{"formula": "amorphous Hf42Zr30Ti28 oxide", "xc": "r2SCAN with HSE06's shift", "remark": "a learned potential made the glass", "calculated Tauc gap [eV]": 4.272, "refractive index at 633 nm": 2.230}
{"formula": "a-SiN₁.₃₃₃", "case": "Ti incorporated on the Si site, site average", "xc": "hybrid DFT (HSE06)", "remark": "this method failed its lab check in oxides; a learned potential made the glass", "transition level above valence band (0/-1) [eV]": 2.88, "transition level below conduction band (0/-1) [eV]": 1.33}
{"formula": "a-Sc₂O₃", "case": "Ag interstitial, site average", "xc": "hybrid DFT (HSE06)", "remark": "this method failed its lab check; a learned potential made the glass", "transition level above valence band (0/-1) [eV]": 3.86, "transition level below conduction band (0/-1) [eV]": 1.62, "transition level above valence band (+3/+1) [eV]": 1.25, "transition level below conduction band (+3/+1) [eV]": 4.24, "transition level above valence band (+1/-1) [eV]": 4.09, "transition level below conduction band (+1/-1) [eV]": 1.40}
{"formula": "amorphous Co39Fe39P22", "xc": "DFT (r2SCAN)", "remark": "a learned potential made the glass", "density [g/cm³]": 7.532, "mean coordination": 12.025, "mean bond length [Å]": 2.516, "formation energy [eV/atom]": -0.149}